[r2SCAN molecular dynamics] reconstructed adsorbate-free β-Si3N4(0001), one impact of a neutral 25 eV Br atom, impinging along the normal, 0.1 Å from the highest Si atom, its line 0.10 Å from an Si 0.6 Å down from the top and 1.66 Å from an N at the top, 0 K slab, depth counted downward from the host's highest atom, negative above it (remark: one trajectory, not a mean): depth of the impinging particle after 1.2 fs of simulation time = -3.31 Å, depth of the impinging particle after 9.2 fs of simulation time = -2.68 Å, depth of the impinging particle after 17.2 fs of simulation time = -2.05 Å, depth of the impinging particle after 25.3 fs of simulation time = -1.43 Å, depth of the impinging particle after 32.4 fs of simulation time = -0.95 Å, depth of the impinging particle after 36.4 fs of simulation time = -0.77 Å